Calculated properties

| Formula | Space group | Case | measured | Method | Remark | Result |
|---|---|---|---|---|---|---|
| NbCoAs | Pnma | (010) surface, 7.4 Å film | - | r2SCAN meta-GGA | - | density of electronic states g(E) within roughly 0.2 eV on either side of the Fermi level 0.844 states/eV per atom |
| Ti4WCo3 | P4/mmm | - | - | MACE-MPA-0 (machine-learned potential) | without LO-TO splitting | highest phonon wavenumber at q = 0 (without LO–TO splitting) 312 cm⁻¹ |
| WMoSTe3 | Cm | - | - | HSE06 hybrid DFT | - | theoretical largest gap near EF 0.586 eV; theoretical E_LUMO − E_HOMO 0.586 eV |
| Hf2Co12Si7 | P-6 | neutral Co vacancy (11-fold site), 42-atom cell | - | r2SCAN meta-GGA | doubtful: the moment doesn't fit the electron count, so bands are partly filled on this k-mesh | total magnetic moment per cell 9.956 Bohr magnetons; largest local magnetic moment (spin contribution) 1.356 Bohr magnetons |
| Pb3CdS4 | Imm2 | (100) surface, 6.1 Å film | - | SG4 | - | ionization potential (IP) 4.7 eV |
| RuAl6Si2(10-10) surface | P-62m | slab thickness = 11.7 Å | - | HSE06 hybrid DFT | - | density of electronic states g(E) within roughly 0.2 eV on either side of the Fermi level 0.157 states/eV per atom |
| Sr3As2(010) surface | Immm | slab thickness = 6.0 Å | - | HSE06 hybrid DFT | - | conduction band minimum below the vacuum level 2.3 eV |
| Ga2Al3BAs6 | Cm | - | - | DFT (PBEsol) | - | cell volume per atom 21 Å³ per atom |
| Mn2IrAl(110) surface | F-43m | slab thickness = 6.2 Å | - | DFT-LDA | - | work function 4.6 eV |
| In6TeO12 | R-3 | S substituting for O (2-fold site), 4.17% S | - | r2SCAN meta-GGA | - | median energy of optical excitations 8.432 eV |
| V4MoMn5(110) surface | P4/mmm | slab thickness = 6.0 Å | - | r2SCAN meta-GGA | doubtful: the cells may be in different spin or electronic states, so their differences needn't come from the stated change | surface energy σ 2.2 J/m² |
| AgGeAsO5 | C2/c | neutral As vacancy (V_As), 32 atoms/cell | - | DFT-LDA | - | total magnetic moment per cell 0.996 Bohr magnetons; largest local magnetic moment (spin contribution) 0.251 Bohr magnetons |
| HfTiCr4 | F-43m | neutral Hf-on-Ti antisite (Hf_Ti), vs. pure elements, 24 atoms/cell | - | WC | doubtful: it includes the strain energy of another functional's geometry | ΔEf 0.0 eV |
| KN2O2SF5 | P2_1/m | Cl dopant on a S site (Cl_S), 1 of 4 replaced | - | r2SCAN+rVV10 | doubtful: it includes the strain energy of another functional's geometry | substitution energy E_sub 8.1 eV |
| CsK2InCl6 | R3 | Sr dopant on a K site (Sr_K) (site 2 of 2), 1 of 6 replaced | - | r2SCAN meta-GGA | - | theoretical largest gap near EF 2.429 eV; theoretical E_LUMO − E_HOMO 0.894 eV |
| Hf4PdPtNi2Si4 | Pm | - | - | LAK | - | mh* (harmonic average over directions) 0.578 m0; mixing enthalpy with respect to R3m Hf2PtNiSi2 and R3m Hf2PdNiSi2 0.349 meV/atom |
| Cu2SnTe3 | Cm | - | - | r2SCAN meta-GGA | - | a-axis lattice constant 7.485 Å; b-axis lattice constant 12.98 Å; cell length c 4.364 Å |
| SrBi2O6 | P-31m | Au dopant on a Bi site (Au_Bi), 1 of 6 replaced | undoped SrBi2O6 (PbSb2O6 type, P-31m): band gap = 1.93 eV | evGW@r2SCAN | - | theoretical largest gap near EF 3.667 eV; theoretical E_LUMO − E_HOMO 3.667 eV |
| Fe2Ni(001) surface | Cmcm | slab thickness = 8.5 Å | - | PET-OMat-S (machine-learned potential) | - | surface energy σ 2.4 J/m² |
| Cu2CdSnS2Se2 | Fmm2 | Ga dopant on a Sn site (Ga_Sn), 1 of 4 replaced | - | optB86b-vdW | doubtful: it includes the strain energy of another functional's geometry | substitution energy E_sub -0.5 eV |
| AgAlSnTe4 | I-4 | - | - | r2SCAN50 | - | theoretical largest gap near EF 3.370 eV; theoretical E_LUMO − E_HOMO 3.370 eV |
| IrCu2 | P-3m1 | Ag dopant on a Cu site (Ag_Cu), 1 of 18 replaced | - | OFR2 | - | density of electronic states g(E) within roughly 0.4 eV on either side of the Fermi level 0.685 states/eV per atom |
| γ-CuMoO4 | - | In dopant on a Cu site (In_Cu) (site 2 of 3), 1 of 6 replaced | - | HSE06 hybrid DFT | doubtful: the cell isn't fully relaxed | substitution energy E_sub -0.8 eV |
| AuIn3 | Pmmn | (100) surface, 10.4 Å film | - | HSE06 hybrid DFT | - | work function 3.9 eV |